Calculated properties

BaNi2GaSi (space group I4mm) | MACE-MPA-0 (machine-learned potential) | C44: 15.97 GPa
NaLaHf2O6 (space group #123) | SevenNet-0 (machine-learned potential) | C44: 61.46 GPa | polycrystalline Poisson's ratio ν (Hill average): 0.299 | longitudinal acoustic velocity (polycrystalline average): 6.128 km s⁻¹ | isotropic aggregate V_S: 3.283 km s⁻¹ | Debye temperature (elastic): 454.4 K
HgZn2S2Se (space group #156) | Stillinger-Weber (force field) | C44: 29.54 GPa
SrHfCl2 (space group #164) | PET-MAD-S 1.6 (machine-learned potential) | C44: 34.78 GPa | polycrystalline Poisson's ratio ν (Hill average): 0.188 | longitudinal acoustic velocity (polycrystalline average): 3.740 km s⁻¹ | isotropic aggregate V_S: 2.318 km s⁻¹ | Debye temperature (elastic): 274.1 K
Zn6S2Se3Te (space group #156) | Stillinger-Weber (force field) | C44: 28.34 GPa | polycrystalline Poisson's ratio ν (Hill average): 0.328 | longitudinal acoustic velocity (polycrystalline average): 5.175 km s⁻¹ | isotropic aggregate V_S: 2.618 km s⁻¹ | Debye temperature (elastic): 307.6 K
GeSi6C7 (space group #160) | PET-OMat-S (machine-learned potential) | C44: 151.9 GPa
HfTiN2 (space group #129) | PET-MAD-S 1.6 (machine-learned potential) | C44: 102.8 GPa | polycrystalline Poisson's ratio ν (Hill average): 0.247 | longitudinal acoustic velocity (polycrystalline average): 6.485 km s⁻¹ | isotropic aggregate V_S: 3.760 km s⁻¹ | Debye temperature (elastic): 563.0 K
hexagonal diamond Sn (space group P63/mmc) | PET-MAD-S 1.6 (machine-learned potential) | C44: 16.54 GPa
MgGePb2N4 (space group #82) | PET-MAD-S 1.6 (machine-learned potential) | C44: 43.49 GPa | polycrystalline Poisson's ratio ν (Hill average): 0.394 | longitudinal acoustic velocity (polycrystalline average): 4.172 km s⁻¹ | isotropic aggregate V_S: 1.746 km s⁻¹ | Debye temperature (elastic): 237.0 K
alpha-tungsten | GGA-PBEsol | C44: 146.3 GPa | polycrystalline Poisson's ratio ν (Hill average): 0.297 | longitudinal acoustic velocity (polycrystalline average): 5.265 km s⁻¹ | isotropic aggregate V_S: 2.827 km s⁻¹ | Debye temperature (elastic): 376.6 K [lab value: C44 160.83 GPa (cubic, single crystal, 297 K), Poisson's ratio 0.28 (wire), longitudinal speed of sound 5.41 km/s (bulk (plate) velocity, drawn), transverse speed of sound 2870 m/s (bcc), Debye temperature 400 K (calorimetric, low-temperature limit)]
Ta3Ti2C3Si2 (space group #160) | PET-OMAD-S (machine-learned potential) | C44: 23.17 GPa | polycrystalline Poisson's ratio ν (Hill average): 0.388 | longitudinal acoustic velocity (polycrystalline average): 5.188 km s⁻¹ | isotropic aggregate V_S: 2.222 km s⁻¹ | Debye temperature (elastic): 319.6 K
Hf4ZrSe10 (space group #164) | MACE-MPA-0+D3(BJ) (machine-learned potential) | C44: 12.64 GPa